We ran r2SCAN meta-GGA on tetragonal ThNiSi(101) (space group I41md, No. 109) (no spin) and found that its γ_surf is 1.75 J/m².
We ran r2SCAN meta-GGA on orthorhombic Sr5Rh14B10(013) (space group Fmmm, No. 69) and found that its γ_surf is 1.68 J/m².
When shandite Co3InSnS2(0001) (no spin) is calculated with r²SCAN+rVV10, the γ_surf is 1.17 J/m².
We ran r2SCAN meta-GGA on the (001) surface of KNd2CuS4 (space group Cmcm) and found that its γ_surf is 0.51 J/m².